Calculated properties

Task: estimate the r²SCAN result for a (10-10) film of WRu5 (about 8 Å thick ({11-20} on the underlying hexagonal axes)).
Answer: density of states within about 0.2 eV of the Fermi level 1.211 states/eV per atom

Task: estimate the r2SCAN-L result for tetragonal tungstic oxide (P4/nmm, tetragonal).
Answer: computed widest gap near the Fermi level 0.761 eV and computed gap between filled and empty levels 0.761 eV
When WO3 (phase not stated) is measured, the band gap is 2.7 eV (indirect, approximate).